We ran r²SCAN with half a core hole on an O atom (neighbours Zn at 1.88 Å (which has 4 O), Ga at 1.93 Å (5 O), Zn at 1.93 Å (4 O)) in amorphous InGaZnO4 (cooled at 3 K/ps) (defect-free, quenched sample 3, 1 eV broadening, energy scale calibrated to ZnO's measured peak) (remark: not checked against measurements; a learned potential made the glass) and found that its X-ray absorption cross-section σ at O K-edge peak 1 of 3 is 1.15 Mb, its O K-edge XAS peak cross-section (peak 2 of 3) is 0.82 Mb and its photoabsorption cross-section σ at the 3rd of 3 O K-edge peaks is 0.62 Mb.